Simulation summary

r²SCAN+rVV10 run on triclinic C15H11N5O (space group P-1, no. 2) finished: DOS effective mass md* of the conduction band = 7.6 m_0, 300 K effective density of conduction-band states NC = 5.3e+20 cm^-3, energy difference between the first and second conduction bands = 0.17 eV, effective mass of a hole (m*h) = 3.0 m_0, m*_DOS,h = 4.4 m_0, effective density of states at the valence band edge at 300 K = 2.3e+20 cm^-3
r²SCAN+rVV10 run on triclinic C8H16Ag2N8Pt (space group P-1, no. 2) finished: DOS effective mass md* of the conduction band = 2.3 m_0, 300 K effective density of conduction-band states NC = 8.7e+19 cm^-3, energy difference between the first and second conduction bands = 0.23 eV, effective mass of a hole (m*h) = 0.70 m_0, m*_DOS,h = 4.0 m_0, effective density of states at the valence band edge at 300 K = 2e+20 cm^-3